Calculated properties

TaMoN2 [P-3m1] was studied in r²SCAN, where its formation enthalpy equals -0.79 eV per atom. V4Pd5 [I4/mmm] was studied in r²SCAN+SOC (remark: doubtful: it includes the strain energy of another functional's geometry), where its formation enthalpy equals -0.18 eV per atom. Within r²SCAN, LiMn3Pt4Sn4 [P-43m] is found to have a formation enthalpy of -0.57 eV per atom. Y3ZnN [Cmcm] was studied in GGA-PBEsol, where its formation enthalpy equals -0.86 eV per atom. La2Fe2Al2C [C2/m] was studied in r²SCAN, where its formation enthalpy equals -0.19 eV per atom. Within SevenNet-0 (machine-learned potential), KNaTa2O6 [P4/mmm] is found to have a formation enthalpy of -2.69 eV per atom. Mg4NiCu [P4/mcc] was studied in MACE-MPA-0 (machine-learned potential), where its formation enthalpy equals -0.14 eV per atom. Cs3RbBi4H4 [P1] was studied in PBEsol+D3(BJ) (remark: doubtful: it includes the strain energy of another functional's geometry), where its formation enthalpy equals -0.17 eV per atom. Within r²SCAN+SOC, BaGeAs [P-6m2] (remark: doubtful: it includes the strain energy of another functional's geometry) is found to have a formation enthalpy of -0.74 eV per atom. Within r²SCAN+D3(BJ), NbMoSe3Te [Imm2] is found to have a formation enthalpy of -0.75 eV per atom. Na2Sb2SeS3 [Pm] was studied in HSE, where its formation enthalpy equals -0.66 eV per atom. MgAl2SnO6 [R3] was studied in r²SCAN, where its formation enthalpy equals -2.82 eV per atom. Within HSE, KIrS2 [P-3m1] is found to have a formation enthalpy of -0.88 eV per atom. Within r²SCAN+D3(BJ), HfSe5 [Cmcm] is found to have a formation enthalpy of -0.75 eV per atom. ordered ZnSe0.6Te0.4 [R3m] was studied in SCAN+rVV10 (remark: doubtful: it includes the strain energy of another functional's geometry), where its formation enthalpy equals -0.60 eV per atom. Within vdW-DF2, Li6BiSb [C2/m] (remark: doubtful: it includes the strain energy of another functional's geometry) is found to have a formation enthalpy of -0.63 eV per atom. Within r²SCAN, MgGa2Se2Te2 [P1] is found to have a formation enthalpy of -0.75 eV per atom. Within optB88-vdW, Y2SiS [I41/amd] (remark: doubtful: it includes the strain energy of another functional's geometry) is found to have a formation enthalpy of -1.61 eV per atom. Within r²SCAN, SrCaSeS3 [Aem2] is found to have a formation enthalpy of -1.57 eV per atom. Y2AlIr3 [R-3m] was studied in revTPSS (remark: doubtful: it includes the strain energy of another functional's geometry), where its formation enthalpy equals -0.87 eV per atom. Within r²SCAN, Sr2InGa3O8 [R-3m] is found to have a formation enthalpy of -2.21 eV per atom. Within mBEEF, Ca4MgTe3S2 [Imm2] is found to have a formation enthalpy of -1.80 eV per atom. Li4BaBi2 [R-3m] was studied in PET-OMat-S (machine-learned potential), where its formation enthalpy equals -0.67 eV per atom. In8TeS2Se5 [Pm] was studied in r²SCAN+D4, where its formation enthalpy equals -0.66 eV per atom. SrPtZn [Pnma] was studied in GGA-PBEsol, where its formation enthalpy equals -0.67 eV per atom. Within HSE, SrAuAg [P-6m2] (remark: doubtful: it includes the strain energy of another functional's geometry) is found to have a formation enthalpy of -0.49 eV per atom. Ta2Mo2CN [P-3m1] was studied in DFT-LDA (remark: doubtful: it includes the strain energy of another functional's geometry), where its formation enthalpy equals -0.51 eV per atom. Cu2Al2STe3 [C2] was studied in rMS-RPBEl (remark: doubtful: it includes the strain energy of another functional's geometry), where its formation enthalpy equals -0.41 eV per atom. Pt3Al2 [P63/mmc] was studied in r²SCAN+SOC (remark: doubtful: it includes the strain energy of another functional's geometry), where its formation enthalpy equals -0.89 eV per atom. Li2Ga2SeS3 [C2] was studied in WC (remark: doubtful: it includes the strain energy of another functional's geometry), where its formation enthalpy equals -1.04 eV per atom. Cd2AgInS4 [Cm] was studied in HSE, where its formation enthalpy equals -0.62 eV per atom. HfZr3V4C6N2 [Pm] was studied in PET-OMAD-S (machine-learned potential), where its formation enthalpy equals -0.97 eV per atom.